r2SCAN meta-GGA run on K2AgAu [Amm2], (001) surface finished: surface energy = 0.16 J/m²
r2SCAN meta-GGA run on strontium bismuth oxide Sr5Bi2O2 [#46], (3 1 0) slab finished: surface energy = 0.65 J/m²
r2SCAN meta-GGA run on copper zinc aluminum selenide CuZn2AlSe4 [#82], (1 0 0) slab finished: surface energy = 0.75 J/m²
r2SCAN+rVV10 run on (0 0 1) RaAg2GeS4 surface [#121] finished: surface energy = 0.48 J/m²